## non-crystalline HfO2 with 6.7 surface OH groups per square nanometer, inhibitor layer of methanethiol (bound by MeSH + OH* → CH3S* + H2O), 1.19 nm² cell
HSE06-D3(BJ)//r²SCAN+rVV10 results
remark: r2SCAN+rVV10 missed its lab check on layers' densities and losses; one patch of a glass that a learned potential made
full-layer coverage, until sites run out or further molecules gain over 0.5 eV less than the first: 3.3 molecules per nm²

## amorphous InGaZnO4 of low density (5.24 g/cm³), O atom (bonded to 2 Ga and 1 Zn; 2.74 Å from the defect) at an O vacancy (charge 0; the missing O was bonded to 2 In and 2 Zn; nearest metals In at 2.1 Å, In at 2.1 Å, Zn at 2.5 Å, Zn at 2.6 Å and Ga at 3.7 Å)
LAK on r²SCAN geometries results
remark: such values missed their lab check; a learned potential made the glass; includes a lasting rearrangement of the glass; the sign means little, as η is near 1
¹⁷O C_Q: -3.62 MHz

## SiO2(101) (α-cristobalite, single SiOH: 4.9 nm⁻²), W atom (in F4HOW; bonded to O and 4 F, and to O of the surface) of the adsorbed product of the step O-WF5* + H2O → O-WF4(OH)* + HF (earlier: WF6 binds at O-H and loses F as HF), coverage 0.61 per nm²
r²SCAN on r²SCAN+rVV10 geometries results
remark: the product may have lower forms
ground-state q_Bader(W): 3.34 e

## the (41-54) twin boundary in hcp Ru
DFT (r2SCAN) results
remark: not checked against measurements
work of separation, W_sep: 4.60 J m-2

## diamond cubic Si, Sn_Si-In_Si pair, charge 0, spin 1/2, about C3v symmetry, nucleus: Si with 4 Si at 2.34 to 2.36 Å, 6.14 Å from the atom with the most spin, mean of 3 alike
hybrid DFT (HSE06) results
remark: the isotropic part lacks core polarization
smallest-magnitude principal value of the ²⁹Si hyperfine tensor: -4.13 MHz
median-magnitude eigenvalue of A(²⁹Si): -4.56 MHz
largest-magnitude principal value of the ²⁹Si hyperfine tensor: -15.8 MHz

## zinc-blende-type ZnO alloyed with Sc, with cation-site fractions of 4.17% Sc and 2.08% compensating vacancies, stress-free, one quasi-random Zn45Sc2O48 cell
DFT (r2SCAN) results
remark: not checked against measurements
E − Ewz: 20.7 meV per formula unit

## pristine W(110), reaction [C5H14NSi]* + HfCl4 → Cl* + [C5H14NSi]HfCl3* at a full inhibitor layer of (dimethylamino)trimethylsilane (bound by SiMe3(NMe2) → SiC5H14N* + ½ H2; 2.0 per nm²), 1.48 nm² cell
r²SCAN+rVV10 results
reacting Hf-N distance at the transition state: 4.43 angstrom
reacting Hf-Cl distance at the transition state: 3.48 angstrom
reacting Cl-W distance at the transition state: 4.49 angstrom

## O vacancy (V_O) in an MIM stack of amorphous HfO2 with W(110) electrodes, 1.3 Å from the electrode's outer plane at interface 2, at a site bonded to 1 Hf + 3 W, 8.8×10¹³ per cm²
LAK results
remark: one site in one model
number of electrons transferred from the defect to the electrode (Bader): 1.10

## decomposition of surface-bound SiH4 to surface-bound SiH3 and H on Mo(110) with 3.6 coadsorbed Br atoms per nm², 1.12 nm² cell
r²SCAN+rVV10//rev-vdW-DF2 results
remark: the same calculation in rev-vdW-DF2 missed its lab check on clean surfaces' barriers
ETS relative to the gas-phase reactant: -2.47 eV

## gas-phase dissociative electron attachment e⁻ + Ga(EtCp) → Ga⁻ + EtCp
CCSD(T)//ωB97X-D3(BJ) results
remark: not checked against measurements; an atom's spin-orbit lowering may be too small
0 K thermochemical threshold energy: 3.35 eV

## amorphous Si3N4 surface with 4.3 NH2 nm⁻² and 4.3 NH nm⁻², tetrakis(ethylmethylamido)hafnium adsorbed on a full inhibitor layer of acetylacetone (enol) (bound by Hacac + NH2* → C5H7O2* + NH3; 3.4 per nm²), less one molecule per cell,, 1.16 nm² cell
r²SCAN+rVV10 results
remark: not checked against measurements; crowded by its periodic images; one patch of a glass that a learned potential made; the slab has a lower form
energy of molecular adsorption, with negative values meaning bound: -1.17 eV